* Mg4InAl3Cr4S16 (P2/m): DFT-HSE06 magnetization M 0.00 μB per atom
* Hg4Te3S (P-4m2): DFT-r2SCAN magnetization M 0.00 μB per atom
* moissanite-6H (SiC): DFT-HSE06 magnetization M 0.00 μB per atom
* TcSi23O48 (P1): DFT-r2SCAN (remark: the magnetic order is undecided) magnetization M 0.04 μB per atom
* potassium cadmium tin phosphide K2Cd3SnP4 (Cm): DFT-HSE06 magnetization M 0.00 μB per atom
* Ba2InTaO6 (Fm-3m): r2SCAN+rVV10 magnetization M 0.00 μB per atom
* Mg8Be7GeTe16 (I-4): HSEsol magnetization M 0.00 μB per atom
* La2SiO4(CN2) (P2_1/c): DFT-r2SCAN magnetization M 0.00 μB per atom
* Zn2OTe (I-42d): DFT-r2SCAN magnetization M 0.00 μB per atom
* Ga8Al7BiAs8P8 (P1): HSEsol magnetization M 0.00 μB per atom
* lanthanum rhodium aluminum silicide La2RhAl4Si2 (I4/mmm): DFT-r2SCAN (remark: the magnetic order is undecided) magnetization M 0.08 μB per atom
* SnGeTe3 (P-31m): DFT-r2SCAN magnetization M 0.00 μB per atom
* Zr3GeSi (Cmmm): DFT-r2SCAN magnetization M 0.00 μB per atom
* tantalum tungsten silicide Ta11WSi24 (C2): DFT-PBEsol magnetization M 0.00 μB per atom
* Sn2Se3 (P-3m1): r2SCAN+rVV10 magnetization M 0.00 μB per atom
* Y16CoSe15S16 (P1): DFT-r2SCAN (remark: the magnetic order is undecided) magnetization M 0.04 μB per atom
* Sr3Se2O9 (P6_3/mmc): DFT-r2SCAN magnetization M 0.00 μB per atom
* hafnium selenide HfSe2 (R-3m): r2SCAN+rVV10 magnetization M 0.00 μB per atom
* trirutile Cr2TeO6: DFT-HSE06 magnetization M 0.00 μB per atom
* Ga10Si2O19 (Pm): DFT-r2SCAN magnetization M 0.00 μB per atom
* Ge2Te3 (P-31m): r2SCANh magnetization M 0.00 μB per atom
* yttrium silver telluride YAg3Te3 (R-3): r2SCAN+rVV10 magnetization M 0.00 μB per atom
* LaZn2Al2 intermetallic (I4/mmm): DFT-r2SCAN magnetization M 0.00 μB per atom
* platinum osmium selenide Pt15OsSe16 (Fmm2): DFT-r2SCAN magnetization M 0.00 μB per atom